First-principles data

## trigonal Nb3SBr7 (P3m1, no. 156), ultrathin sheet, 2L
rVV10 results
cleavage energy: 0.40 J/m²

## hexagonal CrRh3 (P-6m2, no. 187), (11-20) face, slab thickness = 4.0 Å
DFT-PBEsol results
work function: 4.59 eV